Computed values

Ga6N5P (Cm), +1.5% uniaxial strain along [010] | LDA | calculated band-gap energy: 0.00 eV
rhombohedral LaYAl₂O₆ (R32, no. 155) | HSE06 | calculated band-gap energy: 6.19 eV
trigonal InGa₂PAs₂ (P3m1, no. 156) | PET-OMAD-S (machine-learned potential) | volume: 23.6 Å3/atom
trigonal ordered Cd₀.₅Zn₀.₅S₀.₅Se₀.₅ (P3m1, no. 156), +1.5% biaxial strain in (0001), no Poisson relaxation | PBEsol+D3 | average electron effective mass: 0.09 m_e
LiZnC12 (P6/mmm), +1.6% biaxial strain in the (11-20) plane, other dimensions held | PBE | electronic DOS in a window of about ±0.4 eV centered on the Fermi energy: 0.134 states/eV per atom | energy relative to the unstrained structure: 6.213 meV/atom | half-trace of the in-plane stress tensor (compression negative): 4.473 GPa
AlSb (P4/mmm) | PBE | lowest optical-branch frequency at the BZ center (negative for an imaginary mode): 105.8 1/cm
ordered Hf₀.₅Zr₀.₅TeSe, atomically thin sheet | PBE (remark: doubtful) | electron work function: 4.83 eV
trigonal TaMo₃S₅Se₃ (P3m1, no. 156), +3% biaxial strain in (0001), no Poisson relaxation | rev-vdW-DF2 (remark: doubtful) | maximum spin magnetic moment on a single atom: 0.200 μ_B
MnFeCo3Pt3 (P4mm) | PBE | enthalpy of formation: -0.14 eV per atom
trigonal AuGaSe₂ (P3m1, no. 156), using the AuInSe₂ cell parameters | revPBE | calculated band-gap energy: 0.00 eV
tetragonal Cr₃MoO₁₂ (P4mm, no. 99) | r2SCAN | ρ_calc: 3.342 g cm⁻³ | unit-cell parameter a: 4.940 Å | average distance from the Cr site to its 5 nearest neighbors: 1.738 Å
HfZrGe2O8 (I-4m2), -1.5% biaxial strain in the (001) plane | SevenNet-l3i5 (machine-learned potential) | volume: 11.8 Å3/atom